First-principles data

a-InGaZnO4 (6.9 OH/nm²), surface Zn atom (bonded to 3 O, and to Cl of the adsorbate; 0.6 Å below the adsorbate-free surface's top heavy atom) beside intact adsorbed ZnCl2, coverage 0.86 per nm² by PBEsol ΔSCF on r2SCAN+rVV10 geometries (remark: its lab check passed, but had no case like this; one small patch, and a learned potential made the glass; the surface is metastable, as it has a lower form; its calibration, in a metal, may not carry over; a bond of the surface opens) → binding energy Eb of the zinc 2p3/2 level with respect to the vacuum level of the surface without adsorbates (calibrated to one measured line) 1026.41 eV